{"formula": "C6H12MnN8O2", "sg": "C2/c", "xc": "r2SCAN+rVV10", "bulk over shear modulus": 2.86, "longitudinal sound speed [km/s]": 4.11, "transverse sound speed [km/s]": 2.01, "mean sound speed [km/s]": 2.25, "Debye temperature [K]": 317, "minimum lattice thermal conductivity [W/(m K)]": 1.0}
{"formula": "CsICl6", "sg": "C2/c", "xc": "r2SCAN+rVV10", "bulk over shear modulus": 1.76, "longitudinal sound speed [km/s]": 2.72, "transverse sound speed [km/s]": 1.54, "mean sound speed [km/s]": 1.72, "Debye temperature [K]": 165, "minimum lattice thermal conductivity [W/(m K)]": 0.34}
{"formula": "Sr3Pd2Sn7", "sg": "Cmmm", "xc": "DFT-r2SCAN", "remark": "metallic, and in good metals electrons carry most of the heat", "bulk over shear modulus": 2.21, "longitudinal sound speed [km/s]": 3.66, "transverse sound speed [km/s]": 1.94, "mean sound speed [km/s]": 2.17, "Debye temperature [K]": 215, "minimum lattice thermal conductivity [W/(m K)]": 0.47}
{"formula": "Ti4SnC2Sb", "sg": "P-6m2", "xc": "DFT-r2SCAN", "remark": "metallic, and in good metals electrons carry most of the heat", "bulk over shear modulus": 1.80, "longitudinal sound speed [km/s]": 6.31, "transverse sound speed [km/s]": 3.57, "mean sound speed [km/s]": 3.97, "Debye temperature [K]": 480, "minimum lattice thermal conductivity [W/(m K)]": 1.2}
{"formula": "SrZnF4", "sg": "P2_1/c", "xc": "DFT-r2SCAN", "bulk over shear modulus": 3.15, "longitudinal sound speed [km/s]": 4.90, "transverse sound speed [km/s]": 2.31, "mean sound speed [km/s]": 2.60, "Debye temperature [K]": 323, "minimum lattice thermal conductivity [W/(m K)]": 0.92}
{"formula": "ScTaRu2", "sg": "P4/mmm", "xc": "DFT-r2SCAN", "remark": "metallic, and in good metals electrons carry most of the heat", "bulk over shear modulus": 1.95, "longitudinal sound speed [km/s]": 5.73, "transverse sound speed [km/s]": 3.16, "mean sound speed [km/s]": 3.52, "Debye temperature [K]": 417, "minimum lattice thermal conductivity [W/(m K)]": 1.1}
{"formula": "Li3BS3", "sg": "Pnma", "xc": "DFT-r2SCAN", "bulk over shear modulus": 2.11, "longitudinal sound speed [km/s]": 5.22, "transverse sound speed [km/s]": 2.81, "mean sound speed [km/s]": 3.14, "Debye temperature [K]": 356, "minimum lattice thermal conductivity [W/(m K)]": 0.88}
{"formula": "CdI2-type vanadium dichloride", "xc": "r2SCAN+U+rVV10", "bulk over shear modulus": 1.75, "longitudinal sound speed [km/s]": 3.78, "transverse sound speed [km/s]": 2.15, "mean sound speed [km/s]": 2.39, "Debye temperature [K]": 256, "minimum lattice thermal conductivity [W/(m K)]": 0.58}
{"formula": "Ba3Pb2(BO3)3Cl", "sg": "C222_1", "xc": "DFT-r2SCAN", "bulk over shear modulus": 2.25, "longitudinal sound speed [km/s]": 3.89, "transverse sound speed [km/s]": 2.06, "mean sound speed [km/s]": 2.30, "Debye temperature [K]": 268, "minimum lattice thermal conductivity [W/(m K)]": 0.68}
{"formula": "TaNi12Ge3", "sg": "P4/mmm", "xc": "DFT-r2SCAN", "remark": "metallic, and in good metals electrons carry most of the heat", "bulk over shear modulus": 2.16, "longitudinal sound speed [km/s]": 5.91, "transverse sound speed [km/s]": 3.16, "mean sound speed [km/s]": 3.53, "Debye temperature [K]": 469, "minimum lattice thermal conductivity [W/(m K)]": 1.4}
{"formula": "CsNa2CuO2", "sg": "I4/mmm", "xc": "DFT-r2SCAN", "bulk over shear modulus": 4.77, "longitudinal sound speed [km/s]": 3.52, "transverse sound speed [km/s]": 1.42, "mean sound speed [km/s]": 1.61, "Debye temperature [K]": 184, "minimum lattice thermal conductivity [W/(m K)]": 0.52}
{"formula": "Ba3MnTi2O8", "sg": "P-3m1", "xc": "r2SCAN+U", "bulk over shear modulus": 2.09, "longitudinal sound speed [km/s]": 5.25, "transverse sound speed [km/s]": 2.83, "mean sound speed [km/s]": 3.16, "Debye temperature [K]": 375, "minimum lattice thermal conductivity [W/(m K)]": 0.96}
{"formula": "BaPdSn2Ge", "sg": "I4mm", "xc": "DFT-r2SCAN", "remark": "metallic, and in good metals electrons carry most of the heat", "bulk over shear modulus": 1.96, "longitudinal sound speed [km/s]": 3.90, "transverse sound speed [km/s]": 2.15, "mean sound speed [km/s]": 2.39, "Debye temperature [K]": 243, "minimum lattice thermal conductivity [W/(m K)]": 0.53}
{"formula": "C7H5O2Cl", "sg": "P-1", "xc": "r2SCAN+rVV10", "bulk over shear modulus": 2.23, "longitudinal sound speed [km/s]": 3.64, "transverse sound speed [km/s]": 1.93, "mean sound speed [km/s]": 2.16, "Debye temperature [K]": 294, "minimum lattice thermal conductivity [W/(m K)]": 0.88}
{"formula": "Y4ZnGe3", "sg": "Pmm2", "xc": "DFT-r2SCAN", "remark": "metallic, and in good metals electrons carry most of the heat", "bulk over shear modulus": 1.48, "longitudinal sound speed [km/s]": 5.13, "transverse sound speed [km/s]": 3.06, "mean sound speed [km/s]": 3.39, "Debye temperature [K]": 354, "minimum lattice thermal conductivity [W/(m K)]": 0.77}
{"formula": "Ti5NbAl6", "sg": "Immm", "xc": "DFT-r2SCAN", "remark": "metallic, and in good metals electrons carry most of the heat", "bulk over shear modulus": 1.50, "longitudinal sound speed [km/s]": 7.33, "transverse sound speed [km/s]": 4.36, "mean sound speed [km/s]": 4.83, "Debye temperature [K]": 568, "minimum lattice thermal conductivity [W/(m K)]": 1.4}